We ran ωB97X-D3(BJ) on the reactant complex of the gas-phase protolysis Cu(acac)2 + H2O2 → Cu(acac)(OOH) + Hacac (doublet; Hacac: acetylacetone (enol), acac: acetylacetonate) and found that its r(Cu–O) of the scissile bond is 1.92 Å, its Cu-O Mayer bond order (bond broken by the reaction) is 1.11, its r(H–O) of the scissile bond is 0.98 Å, its H-O Mayer bond order (bond broken by the reaction) is 0.96, its separation of the copper and oxygen atoms between which the reaction forms a bond is 3.97 Å and its copper-oxygen bond order from Mayer analysis for the bond that the reaction forms is 0.00.